DFT results

We ran r²SCAN on YSc2InN4 (P4mm, No. 99) ((001) in-plane biaxial strain of -1.5%) and found that its lowest optical phonon at the zone centre (negative if imaginary) is 113.3 cm⁻¹.
When LiIn2Ge2 (I41/amd, No. 141) is calculated with WC, the volume is 23.1 Å³ per atom.
We ran revPBE on a nanosheet of SnSe and found that its electron affinity is 3.29 eV.
When Ba2ZrTiO6 (Pmm2, No. 25) is calculated with PBE, the mean electron effective mass is 0.73 electron masses.
We ran PBE on Ge3Si (P-4m2) (+1% uniaxial strain along [001]) and found that its lattice constant a is 4.002 Å, its lattice constant c is 5.726 Å, its density is 4.453 g/cm³, its mean distance to the nearest neighbour is 2.450 Å, its shortest distance from Si to its first shell of neighbours is 2.439 Å and its longest distance from Si to its first shell of neighbours is 2.439 Å.
We ran PBEsol on Pb2BiTaO6 (P4/mmm, No. 123) (remark: doubtful: it includes the strain energy of another functional's geometry) and found that its formation energy is -1.56 eV per atom.
When a sheet of GeP is calculated with HSE06@PBE, the calculated smallest direct gap is 2.511 eV.
When AgAu2N (P4/mmm) is calculated with PBEsol, the volume is 19.0 Å³ per atom.
We ran PBE on fluorite-type Al2Cu (Fm-3m, No. 225) ((001) in-plane biaxial strain of -1.5%) and found that its calculated band gap is 0.00 eV. When unstrained Al2Cu (Al2Cu type, I4/mcm) is measured, the band gap is 0 eV (a metal, no gap).
When LiFeAs (P4/nmm, No. 129) (+1.5% strain applied along the [001] axis) is calculated with LAK, the net magnetic moment is 0.78 μB per atom.
We ran HSE06@PBE on As2Sb2SeTe5 (Cm, No. 8) and found that its calculated smallest direct gap is 0.310 eV.
We ran LDA on K2Sn2AsSb (P3m1, No. 156) and found that its calculated band gap is 0.24 eV.
When Heusler Ni2MnSn (+1.6% biaxial strain parallel to (111), zero out-of-plane strain) is calculated with MACE-MPA-0 (machine-learned potential), the energy relative to the unstrained cell is 7.450 meV/atom and the mean in-plane stress, positive in tension is 5.106 GPa.
When RuPBr (P-6m2) is calculated with HSE03, the largest spin moment on one atom is 3.068 μB.
We ran PBE on Ag4SbAs (P4mm) and found that its density is 8.521 g/cm³, its mean distance to the nearest neighbour is 2.776 Å, its lattice constant a is 4.253 Å, its lattice constant c is 6.767 Å and its mean distance from the Ag site to its first shell of neighbours is 2.956 Å.
When a nanosheet of In2ClBr (ε_biax = +3% in plane) is calculated with r²SCAN, the mean distance to the nearest neighbour is 2.836 Å, the height between the outermost atoms is 3.391 Å, the shortest distance from Cl to its first shell of neighbours is 2.789 Å and the longest distance from Cl to its first shell of neighbours is 3.304 Å.